crystal	space group	method	m*_DOS (electrons) [m_0]	Nc at room temperature [cm⁻³]	energy distance to the next-lowest conduction band with the same spin orientation [eV]	opposite-spin CB edge relative to the overall CB minimum [eV]	valence band DOS mass [m_0]	300 K effective density of valence-band states NV [cm⁻³]
HgNp2O9Rb3	P-3m1	r2SCAN	26	3.3e+21	0.73	0.05	24	3e+21